Computed values

- ZrHf6N7 [C2/m, monoclinic]: DFT (r2SCAN) density of states within about 0.4 eV of the Fermi level 0.298 states/eV per atom
- V2SSe3 [P3m1, trigonal], in the Mo2SSe3 lattice: PBE+D3(BJ) mean distance to the nearest neighbour 2.436 Å, mean distance from the V site to its 6 nearest neighbours 2.449 Å
- Pt3Ti3Ge2Si [I-4m2, tetragonal]: GLLB-SC hole mass (harmonic mean over directions) 0.647 m_e
- carbon dioxide (CO2) [P4_2/mnm, tetragonal]: DFT-PBE density 2.334 g/cm³, mean distance to the nearest neighbour 1.469 Å, lattice constant a 5.402 Å, lattice constant c 2.147 Å, shortest distance from C to another atom 1.469 Å; vs measured: CO2 (solid, Pa-3): density = 1564 kg/m³ (194.25 K, solid at equilibrium with its vapour)
- β-Ge3N4 [P63/m]: DFT-PBE lattice constant a 8.129 Å, lattice constant c 3.114 Å, density 5.104 g/cm³, mean distance to the nearest neighbour 1.854 Å, shortest distance from Ge to its first shell of neighbours 1.852 Å, longest distance from Ge to its first shell of neighbours 1.864 Å; vs measured: a = 8.028, c = 3.077 Å (β); Ge3N4 (rhombohedral, R-3): density = 5.25 g/cm³ (pycnometry)
- Sb2STe2 [P3m1], -1.2% biaxial strain in the (0001) plane: PET-MAD-S 1.6+D3(BJ) (machine-learned potential) energy relative to the unstrained cell 1.982 meV/atom, mean in-plane stress, positive in tension -0.921 GPa
- Mn2AsBr [P3m1, trigonal]: DFT (LDA) (remark: doubtful: it relaxed to a cell whose proportions differ from the given one's by over 8%) formation energy 0.0 eV per atom
- SnSi2O6 [C2, monoclinic], +2.4% biaxial strain parallel to (100): DFT-PBEsol lattice constant a 9.036 Å, lattice constant b 4.988 Å, lattice constant c 5.823 Å, density 3.428 g/cm³, mean distance to the nearest neighbour 1.665 Å, shortest distance from O to its first shell of neighbours 1.628 Å
- CuBr [P63/mmc]: DFT-PBEsol energy relative to the Pa-3 structure 14.35 meV/atom
- VSrBaO4 [Pna2_1, orthorhombic]: DFT (r2SCAN) magnetic moment 0.1 μB per atom
- HfZrO4 [P21/c], -3% biaxial strain in the (001) plane: DFT-PBEsol lattice constant a 5.641 Å, lattice constant b 4.693 Å, lattice constant c 5.928 Å, density 7.604 g/cm³, mean distance to the nearest neighbour 2.052 Å, shortest distance from Zr to its first shell of neighbours 2.054 Å
- Ni2Ir3CoSi3 [I-4m2, tetragonal]: DFT-PBEsol magnetic moment 0.2 μB per atom
- Re [P63/mmc]: DFT-PBEsol volume 15 Å³ per atom
- Pb3Ge3WO12 [R3, rhombohedral], -2% biaxial strain parallel to (0001): PET-OMat-S (machine-learned potential) energy relative to the unstrained cell 2.015 meV/atom, mean in-plane stress, positive in tension -0.858 GPa
- Pb2SiSe4 [P21/c], -0.75% biaxial strain in the (001) plane: DFT-PBEsol hole mass (harmonic mean over directions) 0.455 m_e, energy relative to the unstrained cell 0.284 meV/atom, mean in-plane stress, positive in tension -0.188 GPa
- In3AsSb2 [P3m1, trigonal], +0.5% biaxial strain parallel to (0001): DFT-PBEsol calculated band gap 0.0 eV
- cubic copper chromite, +0.75% biaxial strain parallel to (111): PET-OMat-S (machine-learned potential) energy relative to the unstrained cell 1.131 meV/atom, mean in-plane stress, positive in tension 2.149 GPa
- Cu2O [Pn-3m]: PBE0 calculated smallest direct gap 2.642 eV; vs measured: band gap = 2.1 eV (cuprite)
- Zn15ZrEu4 [R-3m, rhombohedral]: PBE+U volume 21 Å³ per atom
- BiSbS3 [R3m, rhombohedral]: r2SCAN+D4 formation energy -0.4 eV per atom
- Cu3SnO4 [P2/m, monoclinic], 1.5 GPa: DFT-PBEsol volume 12 Å³ per atom
- Al2GaInSbAs3 [Amm2, orthorhombic]: DFT-PBEsol (remark: without LO-TO splitting) highest zone-center phonon 350 cm⁻¹
- RuW3 [P2/m, monoclinic], strained +2.4% in shear between [010] and [100]: DFT (r2SCAN) mean distance to the nearest neighbour 2.683 Å, shortest distance from Ru to its first shell of neighbours 2.705 Å, longest distance from Ru to its first shell of neighbours 2.746 Å
- rock-salt ZrN [Fm-3m], +2% uniaxial strain along [001]: PET-MAD-S 1.6 (machine-learned potential) energy relative to the unstrained cell 6.228 meV/atom, uniaxial stress, positive in tension 8.015 GPa